Calculations on an H atom (neighbours Ga at 1.65 Å (which has 4 O), Zn at 1.69 Å (3 O); nearest O at 2.63 and 2.64 Å) at an O vacancy holding one H (charge +1; as H on metal; the missing O was bonded to 2 Ga and 1 Zn; nearest metals Zn at 1.7 Å, Ga at 1.8 Å, Ga at 3.1 Å, Ga at 3.3 Å and Ga at 3.3 Å) in amorphous gallium zinc oxide with an atomic Ga:Zn ratio of 2:1 with HSE06 on r2SCAN geometries (remark: such values missed their lab check, which had only other elements; a learned potential made the glass) yield a ²H quadrupole coupling constant C_Q of 0.085 MHz and an electric field gradient asymmetry parameter of 0.26.
With PBEsol ΔSCF on HSE06 geometries, we obtain for a Si atom (bonded to 2 N at 1.84 to 1.85 Å and 2 Si at 2.35 to 2.54 Å; 1.5 Å from the defect's centre; 1.4 Å into the amorphous Si4O5N2 from the interface) at an N vacancy (charge +1; 1.6 Å into the amorphous Si4O5N2 from the interface) in a stack of Si₄O₅N₂/Si(001) interface (remark: atoms' shifts narrowly missed their lab check; one small model of the interface; the frozen core made Si's shifts 12% too large in test molecules; includes this model's interface dipole) a BE(Si 2p) − mean BE(Si 2p inside defect-free Si) of 2.31 eV, a silicon 2p chemical shift excluding final-state screening, referred to the average photoemission line inside the Si without the defect of 1.75 eV and a final-state shift ΔEFS(Si 2p) from the mean line inside defect-free Si of 0.56 eV.
Calculations on the gas-phase ion-pair formation e⁻ + SiF3(OtBu) → SiF2(OtBu)⁺ + F⁻ + e⁻ with CCSD(T)//ωB97X-D3(BJ) (remark: not checked against measurements) yield a thermochemical threshold at 0 K of 11.20 eV.
Calculations on a Si vacancy near the interface of HfO2/SiO2 on Si(001) (4.4 Å into the Si from interface 1, the upper (001) face of Si against SiO2, at a site bonded to 4 Si) with TASK (remark: one site in one model; a nearby site is lower; a lower state of another sort isn't counted; a broken-symmetry spin state; the same calculation in HSE06 missed its lab check) yield an effective U for charge state 0 of 0.59 eV.
With PBE0-D3(BJ)/SMD//B3LYP-D4 with no outer waters, we obtain for the aqueous conversion of [MoO(H3SiO4)(OH)2(H2O)2] (distorted octahedral, doublet, ligand bound by 1 O, protonated at O ×3) to [MoO(H3SiO4)(OH)2(H2O)] (trigonal bipyramidal, doublet, ligand bound by 1 O, protonated at O ×3) (balanced by liquid water; ligand, in any protonation state: silicate) (remark: not checked against measurements) a Gibbs energy change under standard-state conditions at 25 °C of -10.9 kJ/mol.
Calculations on CH3CH2CHCH2 adsorbed on Ir(100) with rev-vdW-DF2 (remark: this method missed its lab check) yield a ΔE_ads (negative for stable adsorption) of -1.78 eV and an E_f (vs. CH₄(g), H₂(g)) of 1.69 eV.
Calculations on AlAs (F-43m) at a substitutional Si doping level of 6.8×10²⁰ cm⁻³ (Al-site dopant fraction x = 3.12%) (periodically doped with neutral impurities, r2SCAN cell parameters from before doping, excluding SOC) with r²SCAN (remark: not checked against measurements) yield a rigid-band Fermi level above the CBM of the pristine host at the same electron density of 0.328 eV and a DOS(EF) of the pristine host under equivalent rigid-band electron doping of 3.6e+21 per eV per cm³.
With ωB97X-D3(BJ), we obtain for the gas-phase abstraction Co(EtCp)2 + OH → Co(cyclo[C(CH2CH2)CHCHCHCH])(EtCp) + H2O a ΔS_act at 298 K and 1 bar (triplet PES, separated reactants as reference) of -133.1 J/(mol K) and a ΔE_ZPE (triplet TS minus separated reactants) of -6.5 kJ/mol.
Calculations on gaseous Pt(NH2)4F2 with PW6B95-D3(BJ)//ωB97X-D3(BJ) (remark: spin-contaminated) yield a ΔEST (triplet minus singlet) of 23.2 kJ/mol.
With harmonic transition-state theory on optB88-vdW//rev-vdW-DF2, we obtain for the reaction Ru(C6H6)(chd)* → Ru(cyclo[CCHCHCHCHCH])(chd)* + H* on Al-terminated RuAl(100) precovered with 4.3 C2H5 per nm² (1.61 nm² cell, chd: 1,3-cyclohexadiene) (remark: the same calculation in rev-vdW-DF2 missed its lab check on clean surfaces' barriers; the barrier may be too high, as the path starts above the reactants' lowest state; the barrier may be too low, as DFT didn't follow the whole path; may be too fast, as any rise to the separated fragments isn't counted) a lg(k_fwd/s⁻¹) at 200 °C of -4.4, a lg(k_fwd/s⁻¹) at 300 °C of -1.6, a lg(k_fwd/s⁻¹) at 400 °C of 0.4 and a log10 γ (reaction probability per gas-phase collision with the surface, no blocking by the layer, 300 °C) of -13.1.
With HSE06 ΔSCF on r2SCAN geometries, we obtain for an In atom (neighbours O at 2.07, 2.11, 2.22 and 2.32 Å; H at 1.97 Å; nearest metal In at 3.33 Å; 1.97 Å from the defect) at an O vacancy holding one H (charge -1; as H on metal; the missing O was bonded to 4 In; nearest metals In at 2.0 Å, In at 2.3 Å, In at 2.3 Å, In at 2.3 Å and In at 3.6 Å) in amorphous indium gallium oxide with an atomic In:Ga ratio of 3:1 (remark: not checked against measurements; a learned potential made the glass; it may ionize in a larger cell; metals trap two of the electrons, and in HSE06 such forms are almost never as stable as charge +1; without the cell's charged background, about 0.2 eV higher per unit of positive charge) a ΔBE(In 3d) relative to the In mean in the defect-free film of 0.53 eV.
With r²SCAN, we obtain for a substitutional gold impurity at the carbon site (Au_C) in MoC (molybdenum monocarbide) in No. 187 (remark: not checked against measurements) an Au impurity formation energy, referenced to bulk Au and diamond of 8.60 eV.
With rev-vdW-DF2, we obtain for the step H₂* + F* → HF* + H* on Ru(0001) with a preadsorbed F coverage of 11.8 nm⁻² (slab area 1.02 × 10⁻¹⁴ cm² per cell) a H–H distance at the transition state (breaking bond) of 0.99 Å, a forming H-F bond distance at the TS of 1.26 Å, a TS imaginary mode frequency with a frozen slab (absolute value) of 891 cm-1, a q_Bader(ads) at the TS of -0.36 e and a change in forward activation energy on including zero-point energy of 0.05 eV.
With HSE06-D3(BJ)//r2SCAN+rVV10 with a ωB97M-V cluster correction, we obtain for the etch step (*Ge)(*GeH)2Ge• + CF4(g) → (*Ge)(*GeH)2GeF + CF3(g) (the dangling bond taking F from CF4) on H-terminated Ge(110) (one H per surface Ge atom) (simulation box with 1.36 nm² in-plane area) (remark: r2SCAN+rVV10 missed its lab check on barriers; semilocal DFT tends to lower or remove radicals' barriers) an activation energy from the adsorbed state of 1.93 eV, a transition state energy ETS referenced to the free reactants of 1.81 eV, a reverse barrier from the adsorbed products of 1.18 eV and an effective barrier (largest energy rise from an earlier to a later state along the pathway, including desorption) of 1.93 eV.
Calculations on an ordered monolayer of the thiol C6H6S (R-SH → RS* + H*, R = phenyl, H* on a surface anion) on bare tetragonal SrTiO3(001), SrO-ended with rev-vdW-DF2 (remark: not checked against measurements; a small difference, which magnifies errors; at one density or more, protons moved, so the layer isn't quite the equation's product) yield a differential reaction energy per molecule from 3.30 to 4.95 molecules/nm² (negative = favorable) of -1.0 eV.
With r²SCAN, we obtain for an O atom (bonded to 2 Ga and 2 Zn; 3.09 Å from the defect) at an O vacancy (charge +2; the missing O was bonded to 2 Ga and 1 Zn; nearest metals Ga at 1.9 Å, Zn at 2.0 Å, Ga at 2.7 Å, Ga at 3.3 Å and Zn at 3.4 Å) in amorphous gallium zinc oxide with an atomic Ga:Zn ratio of 1:1 (remark: such values missed their lab check; a learned potential made the glass) a NQCC C_Q for ¹⁷O of -2.21 MHz and an electric field gradient asymmetry parameter of 0.26.
With LC-ωPBE, we obtain for a Si dangling bond back-bonded to three Si atoms near the Al₂O₃/Si(001) interface (0.9 Å into the Si from interface 1, the upper (001) face of Si against Al2O3, total charge 0, reaction: Si• + HF → Si-F + H) (remark: one path at one site in one model; not checked against measurements) a reaction energy at infinite separation of reactants and products of 0.48 eV.
Calculations on SiH2I adsorbed on Si-terminated PtSi(011) (axes b < a < c) precovered with 6.3 I per nm² (1.58 nm² cell) with rev-vdW-DF2 (remark: the surface itself rearranges) yield a q_ads (Bader) of 0.09 e, an adsorbate-induced work function change of 0.06 eV and a highest-frequency harmonic mode of the adsorbate of 2206 cm-1.
Calculations on neutral Ge–Si bond hydrolysis in GeH₂(SiH₃)–SiH₃ (SiGe cluster model) in water (direct mechanism in pure water, no adduct, 4 extra explicit H2O) with ωB97M-V/SMD//B3LYP-D4 (remark: this method missed its lab check; a structure keeps a stray imaginary mode) yield a Gibbs energy of the first transition state relative to the separated reactants (2 Ge-O bonds form and Ge-Si breaks, 25 °C) of 196.8 kJ/mol.
Calculations on substitutional N on an O site near the amorphous HfO₂/amorphous InGaZn₄O₇ interface (a-InGaZn₄O₇ side, 4.0 Å from interface 2, local coordination 1 Ga + 2 Zn) with TASK (remark: one site in one model; not converged with the cell's size; the same calculation in HSE06 missed its lab check) yield an effective U for charge state +2 of 0.52 eV, an effective U for charge state +1 of -0.51 eV and an effective U for charge state 0 of 0.75 eV.
With LAK on r2SCAN geometries, we obtain for an In atom (bonded to 5 O; 3.92 Å from the defect) at interstitial H (charge -1; as a hydroxyl; nearest metals Zn at 2.5 Å, Zn at 2.6 Å, Ga at 2.7 Å, In at 2.9 Å and Zn at 3.0 Å) in a-InGaZnO (In:Ga:Zn = 1:1:2) (remark: such values missed their lab check, which had only other elements; a learned potential made the glass; metals trap two of the electrons, and in HSE06 such forms are almost never as stable as charge +1; includes a lasting rearrangement of the glass; the sign means little, as η is near 1) a C_Q(¹¹⁵In) of -289 MHz.
With PBEsol on r2SCAN geometries, we obtain for the recoil ejection of F from the surface of initially bare TiN(100), with N replaced by 3 F at 2.8 per nm² (PKA: F with 4 F–Ti bonds to the surface, depth from topmost atom: 2.13 Å, direction: outward normal, cell: 0.71 nm², temperature: 0 K) (remark: not checked against measurements) a ΔE for removal of neutral F to infinity (all atoms frozen) of 6.33 eV.
With r2SCAN+rVV10, we obtain for an isolated slab with 6 metal-atom layers built from bulk ferroelectric Pca21 HfO₂ in the (100) orientation (In-doped in the outermost cation plane, 2 Hf replaced and 1 O removed per 1×2 cell of 51 Å², no adsorbates, polar axis c) (remark: not checked against measurements; the doped film is only metastable) a solution energy per In, taking up bixbyite In₂O₃ and giving off monoclinic HfO₂ of 0.173 eV per In and a change in the vacuum level difference across the slab relative to the undoped slab (surface closer to the dopants minus surface farther away) of -0.15 eV.
With B3LYP-D4/C-PCM, we obtain for the aqueous-phase H₂O₂/HCl oxidation of the Si–Si bond in a SiH₂F-SiH₃ cluster representing silicon (+3 explicit H2O, [preassociated etchant] = 1 M, one-step oxidation) (remark: this method missed its lab check) an increase in Gibbs energy at 25 °C across the pair of points setting the barrier in ωB97M-V of 78.8 kJ/mol.
Calculations on the lithium–zinc complex (Liᵢ–Zn_Si) in Si (elemental silicon) (charge 0, nearly C3v symmetry, atom: the defect's Li, with 1 Zn and 9 Si as neighbours) with HSE06 at r2SCAN's lattice yield a largest wavenumber from the one-atom partial Hessian (rest of the 64-site supercell frozen, one k-point) of 414 cm-1.
With r²SCAN, we obtain for an extra W atom in fluorosilicate glass (SiOF) with 7% F (charge 0, mean over cells) (remark: the glass is a bond-switching model) a Bader charge on the tungsten (W) atom before migration of 1.18 e, a total spin magnetic moment at the initial NEB endpoint of 2 μ_B, a nearest-neighbour distance of W in the initial state of migration of 1.88 Å and a network deformation energy of the glass in the initial configuration of the diffusion hop of 10.09 eV.
With DD-PBE0 on HSE06 geometries, we obtain for C on O's site next to Ge on Ga's site in beta-Ga2O3 in C2/m (charge 0, spin 1/2, on the Ga site with 4 O at a mean 1.84 Å and the O site with 3 Ga at a mean 1.87 Å, about C1 symmetry, nucleus: C with 1 Ge at 1.83 Å and 2 Ga at 1.89 to 1.93 Å, part of the defect and with the most spin) an isotropic ¹³C hyperfine coupling constant of 88.0 MHz, a ¹³C anisotropic hyperfine parameter b (A∥ = a + 2b) of 71.2 MHz and a spin density integrated over the atom's Voronoi cell of 0.812 electrons.
Calculations on the tin–lutetium complex (Sn_Hf–Lu_Hf) in monoclinic hafnium(IV) oxide (q = 0, S = 1/2, approximately C1 symmetry) with r2SCAN on HSE06 geometries yield a N↑ − N↓ summed over all Hf atoms of -0.02 electrons, a N↑ − N↓ summed over all Lu atoms of 0.01 electrons, a N↑ − N↓ summed over all O atoms of 1.01 electrons and a N↑ − N↓ summed over all Sn atoms of -0.01 electrons.
Calculations on the reaction Ga-O + CH3OH → Ga-OCH3 + H-O of one molecule with one Ga-O bond in amorphous phase of InGaZnO₄ (one scissile bond of 1.84 Å chosen for a low-energy product, 4 O around the attacked Ga, 2 Ga and 1 Zn around the leaving O at 111° and 123° to the scissile bond) with r2SCAN on r2SCAN+rVV10 geometries (remark: barely checked against measurements; a learned potential made the glass; other bonds change too; probably about 0.2 eV too low, to judge by coupled cluster on molecules; the search is unsure in glasses with a metal; includes the molecule's move from another atom, where it may react more easily) yield a transition-state energy above the molecule's lowest state beside the bond of 0.77 eV.
Calculations on the band of the O-H stretch of hydrogen-bonded OH bonded to Hf and Si (one mode per cell) at the reacting site after the step O-HfI3* + H → O-HfI2* + HI (earlier: HfI4 binds at O-H and loses I as HI) on hydroxylated α-cristobalite SiO₂(101) (single silanols, 4.9 OH/nm²) (computational cell 1.6 nm² in area) with r2SCAN+rVV10 (remark: not checked against measurements; the product may have lower forms) yield an IR intensity per cell from the dynamic dipole normal to the surface of 0.3 km/mol.
Calculations on the reaction AsHC(CH3)3* → AsH* + H* + CH2C(CH3)2(g) (β-hydride elimination; the group's β H atom goes to a surface P atom that is bonded to its site) at two bonded surface atoms (Ga-AsHC(CH3)3 and P-H) on otherwise bare GaP(110) (slab model with a 1.25 nm² lateral cell) with rev-vdW-DF2//r2SCAN+rVV10 (remark: not checked against measurements; a lower path may exist) yield a forward reaction barrier, Ea,fwd of 2.40 eV and a reverse barrier from the adsorbed products of 0.76 eV.
Calculations on the gas-phase dissociation CuCp(NH3)⁻ → Cu(NH3)⁻ (as loosely held pieces) + Cp with ωB97M-V//ωB97X-D3(BJ) (remark: not checked against measurements; more diffuse functions might bind the anion more) yield a ΔE of dissociation at 0 K of 2.48 eV.